Simulation summary

formula; symmetry; method; remark; formation energy [eV/atom]
ordered PtS1.5Se0.25Te0.25; P3m1; HSE06; doubtful: it includes the strain energy of another functional's geometry; -0.39